Computed values

## boron oxide(120) surface [Pbcn, no. 60]
r2SCAN results
surface formation energy: 0.59 J m-2
expt.: B2O3 (phase not stated): mean surface energy 0.096 J/m² (solid)

## Ga6In5AuCs8 [R-3c, no. 167], temperature: 300
Boltzmann equation in PET-MAD, on a structure that the potential relaxed and DFT didn't results
average lattice thermal conductivity at 300 K from the Boltzmann transport equation with a machine-learned potential: 0.31 W/(m K)
κL along the highest-κL direction (BTE, MLIP, 300 K): 0.31 W/(m K)
lattice contribution to the thermal conductivity at 300 K, minimized over direction (Boltzmann equation, ML interatomic potential): 0.31 W/(m K)
max/min LTC anisotropy at 300 K (MLIP-BTE): 1.00
mean lattice contribution to the thermal conductivity at 300 K with all elements monoisotopic (Boltzmann equation, machine-learnt potential): 0.31 W/(m K)
mode-averaged relative phonon linewidth ⟨Γ/ω⟩ (MLFF + BTE, 300 K): 4.75 %

## Ga8CaSr2(114) surface [Immm, no. 71]
r2SCAN results
surface formation energy: 0.81 J m-2

## MoTiC2(100) surface [I4_1/amd, no. 141]
r2SCAN results
WF: 3.89 eV

## corundum-type Mg4Ta2O9 [P-3c1]
r2SCAN, Reuss's bound at 300 K results
bulk modulus (Reuss bound) at 300 K calculated with r²SCAN: 155.4 GPa

## In2CdPtPd2 [Pmc2_1, no. 26]
PBEsol results
ρ: 12.20 g/cm3
decomposition energy ΔEd (compound minus competing phases): 25 meV/atom
density of states at the Fermi level: 0.36 per eV per atom

## Bi2Mg2Ca [P-3m1, no. 164]
HSE06 with spin-orbit coupling results
computed band-gap energy: 0.51 eV

## Nb2CH [P-3m1]
PBEsol results
modulus of rigidity: 154 GPa
elastic modulus: 381 GPa

## half-Heusler BiPdLa
HSE06 results
computed smallest direct band-gap energy Eg,dir: 0.85 eV

## ZnMg2O3 [Immm, no. 71]
G0W0@r2SCAN (with r2SCAN's spin-orbit coupling added) results
minimum vertical band gap from one-shot GW with spin-orbit coupling: 6.36 eV
computed direct QP gap minus fundamental QP gap (G_0W_0, SOC included): 0.72 eV

## pyrite-type CdSe2 [Pa-3, no. 205], temperature: 300
r2SCAN+rVV10 results
κph ∥ c (300 K, BTE, r2SCAN): 1.69 W/(m K)

## TiPt2CuO7 [P-1, no. 2], temperature: 300
Boltzmann equation in r2SCAN+U results
mean fractional linewidth ⟨Γ/ω⟩ at T = 300 K from the r2SCAN+U phonon Boltzmann equation: 1.20 %
κC/(κP + κC) at T = 300 K (r2SCAN+U phonon BTE): 3.00 %

## Bi2TeS2 [R3m]
HSE06 results
computed smallest direct band-gap energy Eg,dir: 1.36 eV

## Mn10LiAs4Te4 [P-42m, no. 111]
r2SCAN results
remark: the magnetic order is undecided
magnetic moment: 0.05 μB/atom

## Zn19Cd5O24 [Pmm2, no. 25]
HSE06 results
computed band-gap energy: 1.80 eV

## MoCa3N3 [P6_3/m, no. 176]
r2SCAN, with independent particles results
imaginary part of the film's refractive index at 193 nm: 1.25
n (film, λ = 193 nm): 1.63

## Al3SrSi [I4mm, no. 107]
r2SCAN results
K0: 61 GPa

## CdBe4Te5 [P-4m2], (001) surface
r2SCAN+rVV10 results
surface formation energy: 0.64 J m-2

## TaHgLiS4 [I-4, no. 82]
r2SCAN results
r2SCAN high-frequency relative permittivity: 6.11

## Si5P3H3 [P6_3, no. 173]
r2SCAN results
cell volume per atom: 21.3 Å³/atom

## HgGa4As4Te [P1]
r2SCAN+rVV10 results
magnetic moment: 0.00 μB/atom

## MgBeSe2 [I-42d], temperature: 300
r2SCAN+rVV10 results
κph ∥ c (300 K, BTE, r2SCAN): 16.99 W/(m K)

## orthorhombic ZnGeN2 [Pna21]
r2SCAN+rVV10 results
magnetic moment: 0.00 μB/atom

## Bi7TaH2 [C2/m, no. 12]
r2SCAN results
ρ: 9.25 g/cm3
decomposition energy ΔEd (compound minus competing phases): 40 meV/atom
cohesive energy Ec: 2.87 eV per atom
density of states at the Fermi level: 0.14 per eV per atom